First-principles data

HfRhAs, (10-10) thin film, approximately 11 Å thick, indexed in the ordered unit cell, with Cr on the outermost Hf sites by r²SCAN -> work function 4.37 eV
CrFe3Sb4 (space group P-3m1), (10-10) surface, 10.2 Å film by HSEsol (remark: doubtful) -> work function 4.69 eV
Ti2MoC3 (space group Pnma), (001) surface, 4.6 Å film by r²SCAN -> work function 4.17 eV
Ti6CoCu(100) slab (space group No. 139), t_film = 4.2 Å by DFT-LDA -> work function 3.62 eV
hcp Ca (space group P63/mmc), (0001) surface, 19.2 Å film by GGA-PBEsol -> work function 3.07 eV; vs lab value: Ca (Fm-3m): work function = 2.87 eV (photoelectric)
HfSbTe4 (space group No. 12), nanosheet, 2 monolayers by HSE03 -> work function 5.34 eV
Pt3O4 (platinum(II,IV) oxide) (space group No. 223), (111) face, t_film = 4.8 Å by DFT-LDA -> work function 5.82 eV
Ba2IrPdIn4(010) slab (space group No. 38), t_film = 11.3 Å by r²SCAN -> work function 3.42 eV